3C-GaP, manganese substituting for gallium, lowest-energy configuration for each charge state
functional: HSE06
remark: not checked against measurements
(0/-1) charge transition level above the VBM at -1.5% hydrostatic volume change: 0.243 eV
(0/-1) charge transition level above the VBM at +1.5% hydrostatic volume change: 0.220 eV
(0/-1) transition level above the valence band maximum under -2% biaxial (001) in-plane strain, for the lowest-energy orientation: 0.245 eV
(0/-1) transition level above the valence band maximum under +2% biaxial (001) in-plane strain, for the lowest-energy orientation: 0.199 eV
ε(0/-1) − E_VBM for the lowest-energy orientation under [110] uniaxial stress at +1% strain: 0.224 eV

wurtzite GaN alloyed with Zn and Si at 8.33% and 8.33% of the cation sites, respectively, (0001) thin film under +2% biaxial strain, one quasirandom Ga40Zn4Si4N48 supercell
functional: r²SCAN+rVV10
remark: not checked against measurements
longitudinal bulk acoustic wave velocity along the c axis, open circuit: 7.95 km s⁻¹

[Ir(OH)5(H2O)]2- in aqueous media, octahedral, spin multiplicity 1
functional: B3LYP-D4/C-PCM with no outer waters
shortest Ir–O(hydroxide) distance: 2.032 Å
length of the longest iridium–hydroxide bond: 2.084 Å
Ir–O(water) bond distance: 2.152 Å

La_i in amorphous TiO2, charge state +3, averaged over the lowest-energy site in each cell
functional: r2SCAN
remark: a learned potential made the glass
net atomic charge of La from Bader analysis: 2.26 e
net spin moment: 0 μB

amorphous In2O3, O atom (bonded to 3 In at 2.05 to 2.09 Å) (the lower in coupling of 2 such), defect-free, quenched sample 2
functional: HSE06 on r²SCAN geometries
remark: such values missed their lab check; a learned potential made the glass
nuclear quadrupole coupling constant C_Q of ¹⁷O: 5.60 MHz

pristine TiN(100), reaction HfCl4 → HfCl3* + Cl* at a full inhibitor layer of butanal (bound by butanal → C4H7O* + ½ H2; 5.6 per nm²), less one molecule per cell,, 1.78 nm² supercell
functional: optB88-vdW//r²SCAN+rVV10
remark: not checked against measurements; other bonds change too
reaction energy from the separated reactants to the adsorbed products: -1.69 eV

wurtzite GaN alloyed with Mg and W at 25% and 8.33% of the cation sites, respectively, single-domain, fully relaxed Ga32Mg12W4N48 supercell, one special quasi-random structure
functional: LDA
remark: not checked against measurements; the gap is narrow, which makes responses unsure
C11: 275 GPa
C12: 118 GPa
C13: 97 GPa
C33: 274 GPa
C44: 72 GPa

pair of neutral N and In atoms in vacuum, state: lowest found, energy reference: free atoms
functional: scalar-relativistic PBE0
remark: not checked against measurements
interatomic potential at 0.45 Å: 964.8 eV
interatomic potential at 0.5 Å: 714.3 eV
interatomic potential at 0.6 Å: 395.8 eV
interatomic potential at 0.7 Å: 227.5 eV
interatomic potential at 0.8 Å: 136.2 eV
interatomic potential at 0.9 Å: 83.83 eV

gas-phase DI channel e⁻ + CFCl2I → 2e⁻ + CFCl2⁺ + I
functional: r²SCAN-D4//ωB97X-D3(BJ)
thermochemical reaction threshold ΔE(0 K): 9.92 eV

Mo(PF3)5 on tetragonal MoSi2(112) with Si termination
functional: rev-vdW-DF2
shortest Mo–Si bond length between adsorbate and surface: 2.70 Å
longest Mo-P bond length in the adsorbate: 2.36 Å
longest F-P bond length in the adsorbate: 1.60 Å

Zr in #194, vacancy-assisted cobalt migration, substituting for Zr, as a complex with a vacant Zr site
functional: r2SCAN
remark: not checked against measurements
solute–vacancy binding energy (positive = attractive): 0.18 eV

rutile GeO2 in #136, hafnium substituting for germanium, neutral, defect concentration 1 × 10²⁰ cm⁻³
functional: r²SCAN + T-matrix and Boltzmann transport
remark: this method missed its lab check
mean phonon-defect scattering rate at 1.5 THz (mass perturbation only): 0.41 ns⁻¹
mean phonon-defect scattering rate at 2 THz (mass perturbation only): 1.6 ns⁻¹
mean phonon-defect scattering rate at 3 THz (mass perturbation only): 19 ns⁻¹
mean phonon-defect scattering rate at 4 THz (mass perturbation only): 130 ns⁻¹
mean phonon-defect scattering rate at 6 THz (mass perturbation only): 45 ns⁻¹
mean phonon-defect scattering rate at 8 THz (mass perturbation only): 31 ns⁻¹